O-vacancy defect near the interface of an amorphous Al2O3 film on amorphous InGa3Zn2O8, interface 1, depth 2.4 Å into a-InGa3Zn2O8, CN(Ga) = 2, CN(Zn) = 2
functional: TASK
remark: one site in one model; includes a wider rearrangement of the stack; not converged with the cell's size; a lower structure may be missing; the same calculation in HSE06 missed its lab check
E(+2/0) − EV, with EV of amorphous InGa3Zn2O8: 1.69 eV

interstitial H atom in the vicinity of the a-HfO2/a-InGa3Zn2O8 interface, depth of 3.3 Å in amorphous InGa3Zn2O8 from interface 2, 1 O neighbor(s) in charge state +1, 1 O neighbor(s) in charge state -1
functional: TASK
remark: one site in one model; one charge is only metastable; includes a wider rearrangement of the stack; the H stays a proton, with its electrons on the stack's own atoms; not converged with the cell's size; a charge may be bound only by the small cell; its depth differs with its charge; the same calculation in HSE06 missed its lab check
E(+1/0) − EV, with EV of amorphous InGa3Zn2O8: 3.99 eV